Calculated properties

| compound | symmetry | experiment | theory | calculated VBM–CBM gap [eV] |
|---|---|---|---|---|
| orthorhombic GeSe | Imm2 | GeSe (orthorhombic, Pnma): band gap 1.16 eV | HSE06 | 1.06 |
| hexagonal Hf2Se | P63/mmc | - | HSE06 | 0.00 |